Formula & System & Method & Remark & Transition level above valence band of amorphous InGa3Zn2O8 (0/-1) [eV] & Transition level above valence band of amorphous InGa3Zn2O8 (0/-2) [eV] \\
\hline
O vacancy next to 2 substitutional N on 2 neighboring O sites, near the interface of amorphous HfO$_{2}$ on amorphous InGa$_{3}$Zn$_{2}$O$_{8}$ & 0.7 Å into the a-InGa$_{3}$Zn$_{2}$O$_{8}$ from interface 1 & HISS & one site in one model; one charge is only metastable; the defect moves or rebonds away from this site; includes a wider rearrangement of the stack; the same calculation in HSE06 missed its lab check & 6.96 & 5.19 \\